First-principles data

r2SCAN+rVV10 gives orthorhombic K₂NiAs₂ (#63) a crystallographic density Dx of 3.71 g/cm^3, an energy relative to competing phases of -20 meV per atom and a cohesive energy per atom of 3.10 eV atom⁻¹.

r2SCAN gives orthorhombic Zr₄PdZn (#65) a crystallographic density Dx of 7.33 g/cm^3, an energy relative to competing phases of 17 meV per atom, a cohesive energy per atom of 5.06 eV atom⁻¹ and a density of states at the Fermi level of 0.49 per eV per atom.

r2SCAN+D3 gives BaHCl (P4/nmm) a crystallographic density Dx of 4.19 g/cm^3 and an energy relative to competing phases of -45 meV per atom. As measured, it has a density of 4.15 g/cm³ (PbFCl type).

r2SCAN+rVV10 gives orthorhombic K₃H (#63) a crystallographic density Dx of 0.98 g/cm^3, an energy relative to competing phases of 48 meV per atom, a cohesive energy per atom of 1.38 eV atom⁻¹ and a density of states at the Fermi level of 0.39 per eV per atom.

r2SCAN gives ZnInGaSe4 (I-4) a crystallographic density Dx of 5.15 g/cm^3 and a cohesive energy per atom of 3.17 eV atom⁻¹.

r2SCAN predicts that CoZnSn2 (P-3m1) has a crystallographic density Dx of 8.01 g/cm^3, an energy relative to competing phases of 71 meV per atom, a cohesive energy per atom of 3.13 eV atom⁻¹ and a density of states at the Fermi level of 0.52 per eV per atom.

r2SCAN gives tetragonal Sc₂Rh₅GeB₂ (#127) a crystallographic density Dx of 8.83 g/cm^3, an energy relative to competing phases of -93 meV per atom, a cohesive energy per atom of 6.07 eV atom⁻¹ and a density of states at the Fermi level of 0.19 per eV per atom.

r2SCAN predicts that orthorhombic RbB₃O₅ (#19) has a crystallographic density Dx of 2.92 g/cm^3, an energy relative to competing phases of -2 meV per atom and a cohesive energy per atom of 6.31 eV atom⁻¹.